Calculated properties

- CuAuSb [F-43m]: r²SCAN interband imaginary permittivity ε″ at 0.5 eV 16, interband imaginary permittivity ε″ at 0.75 eV 18, interband imaginary permittivity ε″ at 1 eV 8.7, interband imaginary permittivity ε″ at 1.25 eV 22, interband imaginary permittivity ε″ at 1.5 eV 19, interband imaginary permittivity ε″ at 2 eV 30
- Nb$_6$IrSn [Pm-3]: r²SCAN interband imaginary permittivity ε″ at 0.5 eV 119, interband imaginary permittivity ε″ at 0.75 eV 53, interband imaginary permittivity ε″ at 1 eV 47, interband imaginary permittivity ε″ at 1.25 eV 63, interband imaginary permittivity ε″ at 1.5 eV 53, interband imaginary permittivity ε″ at 2 eV 32
- La$_2$TiIr$_4$Ge$_3$ [P-4m2]: r²SCAN interband imaginary permittivity ε″ at 0.5 eV 53, interband imaginary permittivity ε″ at 0.75 eV 37, interband imaginary permittivity ε″ at 1 eV 24, interband imaginary permittivity ε″ at 1.25 eV 19, interband imaginary permittivity ε″ at 1.5 eV 15, interband imaginary permittivity ε″ at 2 eV 17
- Sr$_3$HgIn [Cmcm]: r²SCAN interband imaginary permittivity ε″ at 3 eV 4.0, interband imaginary permittivity ε″ at 5 eV 3.9
- Ca$_2$Au$_{15}$Bi$_2$ [R-3m]: r²SCAN interband imaginary permittivity ε″ at 3 eV 8.4, interband imaginary permittivity ε″ at 5 eV 5.1
- LaPd$_2$Cu$_3$ [Cmmm]: r²SCAN interband imaginary permittivity ε″ at 0.5 eV 51, interband imaginary permittivity ε″ at 0.75 eV 53, interband imaginary permittivity ε″ at 1 eV 26, interband imaginary permittivity ε″ at 1.25 eV 24, interband imaginary permittivity ε″ at 1.5 eV 24, interband imaginary permittivity ε″ at 2 eV 23
- rhodium monophosphide (RhP) [Pnma]: r²SCAN interband imaginary permittivity ε″ at 3 eV 17, interband imaginary permittivity ε″ at 5 eV 12
- Cu$_3$Ir$_4$O$_{12}$ [Im-3]: r²SCAN+U interband imaginary permittivity ε″ at 3 eV 5.2, interband imaginary permittivity ε″ at 5 eV 5.1